Computed values

Formula; Case; Theory; Remark; Quadrupole coupling constant C_Q of ¹¹⁵In [MHz]; Asymmetry η_Q of the quadrupole coupling tensor
a-In-Zn-O (cation ratio In:Zn = 2:1); In atom (bonded to 5 O at 2.03 to 2.22 Å), undefected host, quenched structure no. 3; r²SCAN; "such values missed their lab check, which had only other elements; a learned potential made the glass"; 341; 0.17